First-principles data

two-atom system of uncharged Ne and In in free space, lowest electronic state found, positive if the In end is positive by scalar-relativistic r²SCAN => dipole moment (0.5 Å apart) -0.95 D, dipole moment (0.6 Å apart) -0.70 D, dipole moment (0.7 Å apart) -0.81 D, dipole moment (0.8 Å apart) -1.06 D, dipole moment (0.9 Å apart) -4.44 D, dipole moment (1 Å apart) -3.51 D
SiBrI2 on the silicon-terminated (021) surface of C49-phase TiSi2 (lattice parameters a < c < b) by rev-vdW-DF2 (remark: the surface itself rearranges; an adsorbate has partly split; some starts fell apart, so it may be short-lived) => net Bader charge on the adsorbate -0.77 e, work function change on adsorption (one adsorbate per 1.36 nm²) -0.29 eV, highest harmonic wavenumber of the adsorbate 403 cm-1
perovskite SrTiO3, (110) film clamped to the lattice of CaRuO3, space group Imm2 by r²SCAN+rVV10 (remark: not checked against measurements) => effective coordination number of Ti 6, largest displacement of Ti from its ideal site 0.02 Å, largest displacement of O from its ideal site 0.21 Å
tetragonal (P42/nmc) ZrO2 with Ga on 12.5% of the cation sites and Ta on 12.5% of the cation sites, stress-free, one quasi-random Zr24Ga4Ta4O64 cell by r²SCAN+rVV10 (remark: not checked against measurements; the tetragonal cell is distorted, and is tetragonal only on average) => mean optical permittivity 5.03
a-InGaZnO4 (cooling rate 270 K/ps), Ga atom (bonded to 4 O; 3.61 Å from the defect) at an O vacancy holding two H (charge +2; as one H on metal and a hydroxyl; the missing O was bonded to 2 In and 2 Ga; nearest metals Ga at 1.8 Å, In at 2.0 Å, Ga at 2.4 Å, In at 2.6 Å and In at 3.7 Å) by DFT-r2SCAN (remark: such values missed their lab check; a learned potential made the glass) => quadrupole coupling C_Q of ⁷¹Ga 18.3 MHz, field-gradient asymmetry η 0.75
free-standing monolayer MoS2 (2H) under 4% biaxial tension by r²SCAN+rVV10 + SOC (remark: such values missed their lab check) => valence band maximum relative to the vacuum level -5.90 eV
bare ruthenium(0001), reaction AcOH → C2H3O2* + H* (by C-H scission; AcOH = acetic acid), 1.01 nm² cell by optB88-vdW//r²SCAN+rVV10 (remark: not checked against measurements) => reaction energy (from the separated reactants to the adsorbed products, with the surface annealed) -1.20 eV
Ir(111) surface with a 1/4 ML (2×2) oxygen overlayer in fcc hollow sites, surface O atom (bonded to Ir, and to Si of the adsorbate; 0.8 Å above the adsorbate-free surface's top heavy atom) beside reacted SiMeCl3 (split into CH3Cl2Si (on Ir and O) and Cl (on Ir)), coverage 0.98 per nm² by r²SCAN ΔSCF on r²SCAN+rVV10 geometries (remark: its lab check passed, but had no case like this; other products may be lower) => core-level O 1s binding energy (from the Fermi level, calibrated to one measured line) 529.67 eV
interstitial Ir in amorphous SiO2, charge 0, mean over cells by HSE06 on r²SCAN geometries (remark: not checked against measurements; a learned potential made the glass) => barrier to migrate 10 Å from its lowest site 2.13 eV
bare Cu(111), MoCl5 adsorbed on a full inhibitor layer of acetic acid (bound by AcOH → C2H3O2* + ½ H2; 6.7 per nm²), 1.48 nm² cell, gas at 10 Pa by transition-state theory on rev-vdW-DF2//r²SCAN+rVV10 (remark: not checked against measurements; the adsorbed precursor is ionized, so this holds only at about one per cell; with estimated vibrations) => log10 of the equilibrium fractional coverage by the intact molecule, ignoring reactions (400 °C) -6.5
the aqueous cleavage of the Ge-F bond of Ge(OH)3-F by H3PO4, 3 further explicit waters, etchant at 1 mol/L, associative path by ωB97M-V/SMD//B3LYP-D4 (remark: this method missed its lab check) => Gibbs energy barrier at 25 °C (largest rise from the reactants or any minimum reached first) 40.7 kJ/mol, log10 of the Eyring rate per bond in s⁻¹ (25 °C, 1 mol/L of etchant) 5.7, log10 of the second-order Eyring rate constant per bond in L mol⁻¹ s⁻¹ (25 °C, dilute limit) 5.7
polar orthorhombic (Pca21) HfO2 with Eu on 12.5% of the cation sites and compensating vacancies on 3.12% of the O sites, stress-free, one quasi-random Hf28Eu4O62 cell by DFT-HSE06 (remark: not checked against measurements) => Hill bulk modulus 197 GPa, Hill shear modulus 91 GPa
one K atom on a free-standing 1H-WSe2 monolayer with a top-bottom Se vacancy pair at the closest possible separation by RPBE on r²SCAN+rVV10 geometries (remark: the same calculation in r2SCAN+rVV10 missed its lab check; the top is a crossing of two electronic states; the highest hop lies on one face, not in the crossing) => energy relative to the free atom (at the transition state for passing through) 4.99 eV, energy relative to an adatom on the pristine sheet (at the transition state for passing through) 5.45 eV
antipolar orthorhombic (Pbca) ZrO2 with La on 12.5% of the cation sites and compensating vacancies on 3.12% of the O sites, with the dopants filling adjacent cation planes in turn, normal to the polar phase's c axis, stress-free, Zr28La4O62 cell by DFT-r2SCAN (remark: not checked against measurements; the antipolar phase is strongly distorted) => theoretical band gap (counting any defect levels) 4.11 eV
the gas-phase reaction V(NtBu)F3 → V(NtBu)F2 + F by a collision-limit estimate on ωB97M-V//PBE0-D3(BJ) (remark: not checked against measurements) => log10 of an upper bound on the high-pressure rate constant in s⁻¹ (200 °C) -34.0, log10 of an upper bound on the high-pressure rate constant in s⁻¹ (300 °C) -24.9, log10 of an upper bound on the high-pressure rate constant in s⁻¹ (400 °C) -18.5
aqueous [Mn(NH3)6]³⁺, octahedral, quintet by B3LYP-D4/C-PCM with no outer waters => highest harmonic wavenumber 3558 cm-1
Si28B6P4O75 model of BPSG with three B and two P for every 14 Si, one HCl molecule by r²SCAN+rVV10 (remark: not checked against measurements; the glass is a bond-switching model; for the intact gas, which may also react with the glass) => solution energy at the lowest site (from the free gas, negative if bound, median over 5 cells) -0.54 eV, solution energy at the lowest site with zero-point energy (from the free gas, negative if bound, median over 5 cells) -0.48 eV
CNH adsorbed on Ni(111) by optB88-vdW//rev-vdW-DF2 (remark: the same calculation in rev-vdW-DF2 missed its lab check) => formation energy (against CH4(g), NH3(g) and H2(g)) 1.56 eV
a shorted capacitor of tetragonal (P4mm) BaTiO3 (001) between SrO-ended SrRuO3(001) electrodes, 17 cation planes thick, ending in TiO2, at -1% biaxial strain, cubic perovskite SrRuO3 strained to fit the film, abrupt single-domain model by r²SCAN+rVV10 (remark: not checked against measurements; sensitive to spin; a band edge is near the Fermi level in r2SCAN+rVV10, so carriers may spill into the film) => electric displacement field in the film's middle 27.1 μC/cm²
alpha-quartz germanium dioxide (space group P3_121), B-for-Ge substitution (B_Ge), charge 0, spin 1/2, about C1 symmetry, nucleus: O with 1 Ge at 1.78 Å, with the most spin by DD-PBE0 on HSE06 geometries => isotropic ¹⁷O hyperfine coupling a -43.2 MHz, axial ¹⁷O hyperfine coupling b (A∥ = a + 2b) -139 MHz, quadrupole coupling eQVzz/h of ¹⁷O -15.2 MHz, net spin on the atom (in its Voronoi cell) 0.969 electrons
layered hexagonal (held flat) Al0.75Sc0.25N with Be on 18.8% of the cation sites and compensating vacancies on 6.25% of the N sites, stress-free, one quasi-random Al27Sc12Be9N45 cell by DFT (LDA) (remark: not checked against measurements) => lattice constant a 3.344 Å, lattice constant c 4.172 Å
amorphous indium-gallium oxide (1:2 In:Ga), O atom (bonded to 3 Ga; 2.40 Å from the defect) at an O vacancy holding two H (charge +2; as one H on metal and a hydroxyl; the missing O was bonded to 4 Ga; nearest metals Ga at 1.8 Å, Ga at 2.0 Å, Ga at 2.2 Å, Ga at 2.2 Å and Ga at 3.3 Å) by LAK on r²SCAN geometries (remark: such values missed their lab check; a learned potential made the glass) => quadrupole coupling C_Q of ¹⁷O 4.71 MHz
α-In2Se3-structured Ga2S3 single layer, in a form with sixfold metals and the middle anion moved along a lattice vector, on its own relaxed lattice by DFT (LDA) (remark: not checked against measurements) => energy relative to the polar form 118.28 meV per 5-atom cell
free-standing Hf0.5Zr0.5O2 slab (parent phase: polar orthorhombic Pca21, orientation: (111), cation layers: 2), polar axis c, Hf and Zr in alternate planes, with 4 × (O replaced by 2 F) on each face per 45 Å² cell by r²SCAN+rVV10 (remark: not checked against measurements; it may have no barrier to the lower form; only metastable) => polar displacement in the film's middle as a share of the bulk's (along the bulk's direction) 91 %, polar displacement of the cations relative to the anions in the film's middle (in-plane magnitude) 0.244 Å, polar displacement of the cations relative to the anions in the film's middle (toward the positive face) 0.115 Å